{"formula": "BaPd3Ge", "sg": "Imma", "xc": "vdW-DF-cx", "average DOS within approximately ±0.2 eV of the Fermi level [states/eV per atom]": 0.445}
{"formula": "B2 CoFe", "sg": "Pm3̄m", "case": "uniaxially strained by -0.8% along [001]", "xc": "DFT-HSE06", "calculated band gap [eV]": 0.00, "experiment": "unstrained CoFe (phase not stated): band gap 0 eV (metallic, no gap)"}
{"formula": "trigonal CuSbF₆", "sg": "P3̄1c", "xc": "rev-vdW-DF2", "formation energy [eV atom⁻¹]": -2.07}
{"formula": "trigonal SrZn₅P₄", "sg": "P3̄m1", "xc": "LDA (VWN)", "average DOS within approximately ±0.2 eV of the Fermi level [states/eV per atom]": 0.136}
{"formula": "Cu4LiAl", "sg": "C2/m", "case": "+1% uniaxial strain along [001]", "xc": "DFT-HSE06", "average DOS within approximately ±0.2 eV of the Fermi level [states/eV per atom]": 0.244}
{"formula": "monoclinic Si", "sg": "C2/m", "xc": "GFN1-xTB (tight binding)", "remark": "without LO-TO splitting", "highest Γ-point phonon frequency [cm⁻¹]": 464, "experiment": "Si (Fd-3m): highest zone-centre phonon 520 cm⁻¹ (Raman scattering)"}
{"formula": "tetragonal Cu₅Ag₄", "sg": "I4/m", "xc": "SevenNet-l3i5 (machine-learned potential)", "lowest zone-centre optic mode frequency (negative when imaginary) [cm⁻¹]": -36.29}
{"formula": "rhombohedral PdNi₂Si₄", "sg": "R3̄m", "xc": "MACE-MPA-0 (machine-learned potential)", "incompressibility [GPa]": 158}
{"formula": "monoclinic PbGeBr₄", "sg": "P2/m", "xc": "DFT (LDA)", "incompressibility [GPa]": 22}
{"formula": "monoclinic SrPt₂Zn₃", "sg": "C2/m", "xc": "PET-OMat-S (machine-learned potential)", "volume per atom [Å^3/atom]": 20.2}
{"formula": "ZrB12", "sg": "Fm-3m", "case": "+2% biaxial strain in the (001) plane", "xc": "DFT (LDA)", "calculated band gap [eV]": 0.00, "experiment": "unstrained ZrB12 (Fm-3m): band gap 0 eV (a metal, no gap)"}
{"formula": "trigonal Co₂AuCu₂In", "sg": "P3m1", "case": "at a pressure of 16 GPa", "xc": "r2SCAN-L", "net spin moment [μB/atom]": 0.34}